As1 Sb1 Sn1 Zn1 (space group R3m), (11-20) slab, film 4.3 angstroms in thickness
functional: PW91
theoretical band-gap energy: 0.7 eV

InGa2Al2As5 (space group Imm2), (010) surface, 8.1 Å film
functional: RPBE
theoretical band-gap energy: 1.1 eV

barium strontium hafnium oxide (BaSrHf2O6) (space group Cmmm)
functional: GW (G₀W₀@PBE)
theoretical band-gap energy: 5.1 eV

ordered Sn0.375Si0.625 (space group P1)
functional: DFT (PBEsol)
remark: doubtful: the gap is so narrow that the bands may be crossed or inverted
theoretical band-gap energy: 0.1 eV